Computed values

8-formula-unit BaZrO3 perovskite supercell with 1 La substituted for Ba and 1 N for O, minimum-energy configuration among those sampled, fully optimized, C2 symmetry, a ≤ b ≤ c in pseudocubic notation, monodomain, clamped-cell response at 0 K by r2SCAN+rVV10 with PBEsol's Born charges and ε∞ (remark: this method missed its lab check; a very soft mode makes the permittivity uncertain along one axis; functionals disagree on whether it's polar) => mean static relative permittivity 59.5, static dielectric constant ε0 in the a direction 62.9, εb(0) 62.9, c-axis static κ 52.6
polar orthorhombic (Pca21) HfO2 with Ba on 3.12% of the cation sites and W on 3.12% of the cation sites, stress-free, one quasi-random Hf30BaWO64 cell by r2SCAN+rVV10 => εr^S (static, mean) 23.1, clamped static relative permittivity along a (long axis) 20.4, εb at fixed strain (static) 25.4, ε33^S (static, polar axis c) 23.5
(Sc, V) co-doped monoclinic Hf0.5Zr0.5O2 (P21/c) with 9.38% Sc and 9.38% V on the cation sites, relaxed lattice parameters and positions (zero stress), one Hf13Zr13Sc3V3O64 SQS, no configurational averaging by DFT (LDA) => εr^S (static, mean) 22.8, lowest principal static dielectric constant at constant strain 17.9, intermediate principal component of the static permittivity tensor (clamped) 24.6, largest eigenvalue of the static dielectric tensor at fixed strain 26.0
Sr5Ti4O13 in the Ruddlesden-Popper structure with 2 substitutional Ba on the Sr sublattice per 2-formula-unit cell, lowest arrangement found, stress-free, space group Cc, the ideal Ruddlesden-Popper cell's axes a ≤ b, single domain at 0 K and fixed strain by DFT-PBEsol (remark: the same calculation in r2SCAN+rVV10 missed its lab check; functionals disagree on whether it's polar; the cell is polar, so this may be a frozen ferroelectric's response) => mean static relative permittivity 214, static dielectric constant ε0 in the a direction 294, εb(0) 294, c-axis static κ 54.8
tetragonal (P42/nmc) ZrO2 with Mg on 6.25% of the cation sites and Mo on 6.25% of the cation sites, stress-free, one quasi-random Zr28Mg2Mo2O64 cell by r2SCAN+rVV10 (remark: this method missed its lab check; the tetragonal cell is distorted, and is tetragonal only on average; the cell is held, and may deform if free) => εr^S (static, mean) 40.2, lowest principal static dielectric constant at constant strain 21.1, intermediate principal component of the static permittivity tensor (clamped) 44.8, largest eigenvalue of the static dielectric tensor at fixed strain 54.5
P21/c monoclinic phase of Hf0.5Zr0.5O2 with N dopants at 3.12% of anion sites and charge-neutralizing O vacancies at 1.56% of sites, lattice-matched to the polar phase's (111) plane under 0% biaxial strain, own minimum-energy orientation, cation disorder from a single Hf16Zr16O61N2 SQS by DFT-PBEsol (remark: not checked against measurements; the monoclinic phase is strongly distorted) => εr^S (static, mean) 25.3, εr,⊥ (static, clamped), long axis ~55° and twofold axis ~55° to the film's normal, normal within its acute angle 21.8, mean optical dielectric constant 5.21, lowest principal static dielectric constant at constant strain 17.6, intermediate principal component of the static permittivity tensor (clamped) 24.3, largest eigenvalue of the static dielectric tensor at fixed strain 34.1
Hf0.5Zr0.5O2:Ti (12.5 cat%) in the monoclinic P21/c phase, lattice-matched to the polar phase's (001) plane under -2% biaxial strain, own minimum-energy orientation, cation disorder from a single Hf14Zr14Ti4O64 SQS by DFT (LDA) (remark: not checked against measurements) => εr^S (static, mean) 19.5, out-of-plane static dielectric constant (constant strain, long axis parallel to the film normal, twofold axis perpendicular to it) 15.9, mean optical dielectric constant 5.46, lowest principal static dielectric constant at constant strain 15.6, intermediate principal component of the static permittivity tensor (clamped) 21.0, largest eigenvalue of the static dielectric tensor at fixed strain 22.0
(Ca, W) co-doped monoclinic HfO2 (P21/c) with 3.12% Ca and 3.12% W on the cation sites, relaxed lattice parameters and positions (zero stress), one Hf30CaWO64 SQS, no configurational averaging by DFT-r2SCAN => εr^S (static, mean) 18.3, lowest principal static dielectric constant at constant strain 14.9, intermediate principal component of the static permittivity tensor (clamped) 19.1, largest eigenvalue of the static dielectric tensor at fixed strain 20.8
polar orthorhombic (Pca21) ZrO2 with Sn on 6.25% of the cation sites, (001) film at 0% biaxial strain, one quasi-random Zr30Sn2O64 cell by DFT-r2SCAN (remark: not checked against measurements) => εr^S (static, mean) 25.9, ε⊥ (static, normal to the film plane, fixed strain) 29.0, mean optical dielectric constant 5.00, clamped static relative permittivity along a (long axis) 21.1, εb at fixed strain (static) 27.7, ε33^S (static, polar axis c) 29.0
Hf0.25Zr0.75O2:Al (Pca2₁, 6.25% cation-site substitution, 1.56% of O sites vacant for charge balance), relaxed lattice parameters and positions (zero stress), one Zr23Hf7Al2O63 SQS, no configurational averaging by DFT (LDA) => εr^S (static, mean) 28.1, clamped static relative permittivity along a (long axis) 21.0, εb at fixed strain (static) 26.8, ε33^S (static, polar axis c) 36.4
monoclinic (P21/c) ZrO2 with Al on 6.25% of cation sites and Cl on 3.12% of anion sites, relaxed lattice parameters and positions (zero stress), one Zr30Al2O62Cl2 SQS, no configurational averaging by DFT-PBEsol => εr^S (static, mean) 20.5, lowest principal static dielectric constant at constant strain 17.5, intermediate principal component of the static permittivity tensor (clamped) 21.0, largest eigenvalue of the static dielectric tensor at fixed strain 23.0
(Ca, Ta) co-doped monoclinic Hf0.5Zr0.5O2 (P21/c) with 6.25% Ca and 12.5% Ta on the cation sites, relaxed lattice parameters and positions (zero stress), one Hf13Zr13Ta4Ca2O64 SQS, no configurational averaging by DFT-HSE06 => εr^S (static, mean) 18.9, lowest principal static dielectric constant at constant strain 15.6, intermediate principal component of the static permittivity tensor (clamped) 19.7, largest eigenvalue of the static dielectric tensor at fixed strain 21.5
TiO2 in the rutile structure with Ti partially replaced by La and W (2 and 1, respectively, in 16 formula units), configuration: lowest energy found, geometry: stress-free, space group: P1, axes: ideal rutile with a ≤ b, single domain, 0 K, fixed strain by DFT-PBEsol (remark: the same calculation in r2SCAN+rVV10 missed its lab check; the rutile cell is partly reconstructed; the rutile cell can't hold a distortion that may lower it; the cell is polar, so this may be a frozen ferroelectric's response; undoped rutile TiO2 comes out much too soft) => mean static relative permittivity 55.3, static dielectric constant ε0 in the a direction 57.3, εb(0) 52.6, c-axis static κ 56.2
HfO2 in the tetragonal P42/nmc phase with 12.5% aluminum and 6.25% tungsten substitution on the cation sublattice, relaxed lattice parameters and positions (zero stress), one Hf26Al4W2O64 SQS, no configurational averaging by r2SCAN+rVV10 (remark: this method missed its lab check; the tetragonal cell is distorted, and is tetragonal only on average) => εr^S (static, mean) 29.8, lowest principal static dielectric constant at constant strain 17.9, intermediate principal component of the static permittivity tensor (clamped) 29.4, largest eigenvalue of the static dielectric tensor at fixed strain 42.1
BaTiO3 perovskite with 4 Ba→K and 4 Ti→Ta substitutions per 8 formula units, single SQS, unstressed, space group Cc (No. 9), a ≤ b ≤ c (pseudocubic), single-domain, T = 0 K, strain held fixed by DFT (LDA) (remark: the same calculation in r2SCAN+rVV10 missed its lab check; the cell is polar, so this may be a frozen ferroelectric's response) => mean static relative permittivity 85.7, static dielectric constant ε0 in the a direction 107, εb(0) 75.0, c-axis static κ 75.0
Hf0.75Zr0.25O2:Gd (Pca2₁, 12.5% cation-site substitution, 3.12% of O sites vacant for charge balance), relaxed lattice parameters and positions (zero stress), one Hf21Zr7Gd4O62 SQS, no configurational averaging by r2SCAN+rVV10 => εr^S (static, mean) 22.9, clamped static relative permittivity along a (long axis) 19.9, εb at fixed strain (static) 23.2, ε33^S (static, polar axis c) 25.6